Computed values

Co2Ni2Cu (R3m) by EAM (force field) => shear modulus (VRH average) 71.83 GPa, Hill Young's modulus E_H 188.1 GPa, elastic constant C11 288.7 GPa, elastic constant C12 117.1 GPa, elastic constant C13 91.28 GPa, elastic constant C33 303.7 GPa
Tl2BiSbO8 (Immm) by DFT (PBEsol) (remark: doubtful: the cell is unstable against strain in DFT) => shear modulus (VRH average) 34.46 GPa, Hill Young's modulus E_H 94.88 GPa, Hill-averaged Poisson ratio 0.377, polycrystalline longitudinal sound velocity 4.481 km/s, polycrystalline shear wave velocity 1.993 km/s, Debye temperature from elastic constants 278.9 K
CoRuAl (P3m1) by PET-OMat-S (machine-learned potential) => shear modulus (VRH average) 84.46 GPa, Hill Young's modulus E_H 217.0 GPa, elastic constant C11 280.4 GPa, elastic constant C12 128.8 GPa, elastic constant C13 88.12 GPa, elastic constant C33 338.8 GPa
Ag7Cu (C2/m) by GFN1-xTB (tight binding) => shear modulus (VRH average) 21.55 GPa, Hill Young's modulus E_H 60.66 GPa, Hill-averaged Poisson ratio 0.407, polycrystalline longitudinal sound velocity 3.856 km/s, polycrystalline shear wave velocity 1.524 km/s, Debye temperature from elastic constants 195.1 K
Mg3Pt2Ga4 (C2/m) by PET-OMat-S (machine-learned potential) => shear modulus (VRH average) 29.24 GPa, Hill Young's modulus E_H 78.53 GPa, Hill-averaged Poisson ratio 0.343, polycrystalline longitudinal sound velocity 3.934 km/s, polycrystalline shear wave velocity 1.923 km/s, Debye temperature from elastic constants 248.6 K
Zn2STe (I-42d) by DFT (r2SCAN) => shear modulus (VRH average) 30.09 GPa, Hill Young's modulus E_H 77.69 GPa, elastic constant C11 87.15 GPa, elastic constant C12 48.65 GPa, elastic constant C13 49.74 GPa
Ta2Co3Cu (R-3m) by PET-OMat-S (machine-learned potential) => shear modulus (VRH average) 97.17 GPa, Hill Young's modulus E_H 252.6 GPa, elastic constant C11 362.2 GPa, elastic constant C12 127.7 GPa, elastic constant C13 143.9 GPa, elastic constant C33 336.0 GPa
B4As3P (P-43m) by MACE-MPA-0 (machine-learned potential) => shear modulus (VRH average) 83.45 GPa, Hill Young's modulus E_H 215.8 GPa, elastic constant C11 247.3 GPa, elastic constant C12 137.2 GPa, elastic constant C44 110.3 GPa, Hill-averaged Poisson ratio 0.293
KAsN2 (Fd-3m) by PET-OMAD-S (machine-learned potential) => shear modulus (VRH average) 46.68 GPa, Hill Young's modulus E_H 119.0 GPa, elastic constant C11 116.5 GPa, elastic constant C12 73.81 GPa, elastic constant C44 78.23 GPa, Hill-averaged Poisson ratio 0.275
Mn3FeRu12 (Im-3m) by MACE-MPA-0 (machine-learned potential) => shear modulus (VRH average) 150.6 GPa, Hill Young's modulus E_H 377.5 GPa, elastic constant C11 400.2 GPa, elastic constant C12 182.7 GPa, elastic constant C44 187.3 GPa, Hill-averaged Poisson ratio 0.253
Ge5SnS5Se (Pm) by PET-OMat-S (machine-learned potential) => shear modulus (VRH average) 19.80 GPa, Hill Young's modulus E_H 49.90 GPa, Hill-averaged Poisson ratio 0.260, polycrystalline longitudinal sound velocity 3.706 km/s, polycrystalline shear wave velocity 2.110 km/s, Debye temperature from elastic constants 247.6 K
Ta2WSiC4 (P3m1) by PET-OMAD-S (machine-learned potential) => shear modulus (VRH average) 70.85 GPa, Hill Young's modulus E_H 192.4 GPa, elastic constant C11 330.3 GPa, elastic constant C12 160.2 GPa, elastic constant C13 161.3 GPa, elastic constant C33 410.8 GPa
CsKLaBiTe4 (P2/m) by PET-OMat-S+D3(BJ) (machine-learned potential) => shear modulus (VRH average) 14.39 GPa, Hill Young's modulus E_H 36.71 GPa, Hill-averaged Poisson ratio 0.276, polycrystalline longitudinal sound velocity 2.933 km/s, polycrystalline shear wave velocity 1.632 km/s, Debye temperature from elastic constants 158.8 K
Ge3Si3N8 (P-6) by PET-OMAD-S (machine-learned potential) => shear modulus (VRH average) 88.88 GPa, Hill Young's modulus E_H 232.8 GPa, elastic constant C11 332.2 GPa, elastic constant C12 161.4 GPa, elastic constant C13 101.9 GPa, elastic constant C33 442.0 GPa
AuCu2GeTe4 (P1) by SevenNet-0 (machine-learned potential) => shear modulus (VRH average) 6.73 GPa, Hill Young's modulus E_H 19.33 GPa, ω_max(Γ) of the simulation cell 184.2 cm-1, energy relative to the I-42m ordering 6.345 meV atom⁻¹, Hill-averaged Poisson ratio 0.437, polycrystalline longitudinal sound velocity 2.994 km/s
Sn2Cd2SeTe3 (C2/m) by PET-MAD-S 1.6 (machine-learned potential) => shear modulus (VRH average) 21.88 GPa, Hill Young's modulus E_H 56.56 GPa, Hill-averaged Poisson ratio 0.293, polycrystalline longitudinal sound velocity 3.357 km/s, polycrystalline shear wave velocity 1.818 km/s, Debye temperature from elastic constants 196.6 K
Pt2Pd3 (I4/mmm) by EAM (force field) => shear modulus (VRH average) 62.22 GPa, Hill Young's modulus E_H 172.5 GPa, elastic constant C11 355.9 GPa, elastic constant C12 184.7 GPa, elastic constant C13 225.2 GPa, elastic constant C33 299.1 GPa
Cd3Hg3S2Te4 (P3m1) by Stillinger-Weber (force field) => shear modulus (VRH average) 19.82 GPa, Hill Young's modulus E_H 52.29 GPa, elastic constant C11 75.57 GPa, elastic constant C12 35.82 GPa, elastic constant C13 32.44 GPa, elastic constant C33 81.13 GPa
Sc4LiZnGa2 (P4/mmm) by SevenNet-0 (machine-learned potential) => shear modulus (VRH average) 13.38 GPa, Hill Young's modulus E_H 37.75 GPa, elastic constant C11 95.24 GPa, elastic constant C12 48.86 GPa, elastic constant C13 67.49 GPa, elastic constant C33 78.38 GPa
La2ZnSi (P4/mmm) by SevenNet-0 (machine-learned potential) => shear modulus (VRH average) 15.81 GPa, Hill Young's modulus E_H 42.95 GPa, elastic constant C11 72.61 GPa, elastic constant C12 27.96 GPa, elastic constant C13 46.53 GPa, elastic constant C33 72.59 GPa
VTa2Si2 (P4/mbm) by MACE-MPA-0 (machine-learned potential) => shear modulus (VRH average) 126.2 GPa, Hill Young's modulus E_H 318.4 GPa, elastic constant C11 353.5 GPa, elastic constant C12 160.4 GPa, elastic constant C13 155.6 GPa, elastic constant C33 351.5 GPa
Ru4Zn3Sn (I4/mmm) by SevenNet-0 (machine-learned potential) => shear modulus (VRH average) 36.22 GPa, Hill Young's modulus E_H 101.7 GPa, elastic constant C11 239.8 GPa, elastic constant C12 138.1 GPa, elastic constant C13 158.0 GPa, elastic constant C33 202.6 GPa
Ti6Tl2O (Fm-3m) by DFT (r2SCAN) => shear modulus (VRH average) 55.21 GPa, Hill Young's modulus E_H 145.9 GPa, elastic constant C11 170.8 GPa, elastic constant C12 119.2 GPa, elastic constant C44 91.36 GPa, Hill-averaged Poisson ratio 0.322
Zr4RuAu (P4/mmm) by PET-OMat-S (machine-learned potential) => shear modulus (VRH average) 49.04 GPa, Hill Young's modulus E_H 129.8 GPa, elastic constant C11 209.5 GPa, elastic constant C12 74.42 GPa, elastic constant C13 96.54 GPa, elastic constant C33 152.3 GPa
Cr2TaMoC4 (Cm) by PET-OMat-S (machine-learned potential) => shear modulus (VRH average) 209.0 GPa, Hill Young's modulus E_H 514.2 GPa, ω_max(Γ) of the simulation cell 776.4 cm-1, ΔE relative to the Pmm2 ordered structure (44% unlike pairs) -7.364 meV atom⁻¹, Hill-averaged Poisson ratio 0.230, polycrystalline longitudinal sound velocity 8.039 km/s
silicon diselenide (I-42d) by DFT (LDA) => shear modulus (VRH average) 16.03 GPa, Hill Young's modulus E_H 40.09 GPa, elastic constant C11 51.51 GPa, elastic constant C12 -0.67 GPa, elastic constant C13 28.33 GPa
HgB2C8N8 (P-3m1), in the ZnB2C8N8 lattice by PET-MAD-S 1.6+D3(BJ) (machine-learned potential) => shear modulus (VRH average) 5.40 GPa, Hill Young's modulus E_H 14.97 GPa, elastic constant C11 27.12 GPa, elastic constant C12 14.84 GPa, elastic constant C13 20.28 GPa, elastic constant C33 43.64 GPa
B3 beryllium selenide by DFT (r2SCAN) => shear modulus (VRH average) 56.35 GPa, Hill Young's modulus E_H 137.0 GPa, elastic constant C11 134.4 GPa, elastic constant C12 53.01 GPa, elastic constant C44 70.06 GPa
PuGe3 (Pm-3m) by MACE-MPA-0 (machine-learned potential) (remark: not the ground state) => shear modulus (VRH average) 39.86 GPa, Hill Young's modulus E_H 103.2 GPa, elastic constant C11 125.1 GPa, elastic constant C12 62.52 GPa, elastic constant C44 46.88 GPa, Hill-averaged Poisson ratio 0.294
Sr4Sb2S (I4/mmm) by PET-MAD-S 1.6 (machine-learned potential) => shear modulus (VRH average) 13.52 GPa, Hill Young's modulus E_H 36.15 GPa, elastic constant C11 91.62 GPa, elastic constant C12 1.33 GPa, elastic constant C13 14.00 GPa, elastic constant C33 90.17 GPa
Au3Cu (Pmmn) by EAM (force field) => shear modulus (VRH average) 16.84 GPa, Hill Young's modulus E_H 49.12 GPa, relative energy E_rel (reference: Pm-3m structure) -1.99 meV atom⁻¹, Hill-averaged Poisson ratio 0.459, polycrystalline longitudinal sound velocity 3.523 km/s, polycrystalline shear wave velocity 0.972 km/s
Ba3NaMg4 (P4/mmm) by PET-MAD-S 1.6 (machine-learned potential) => shear modulus (VRH average) 8.18 GPa, Hill Young's modulus E_H 20.93 GPa, elastic constant C11 20.25 GPa, elastic constant C12 13.09 GPa, elastic constant C13 12.63 GPa, elastic constant C33 25.60 GPa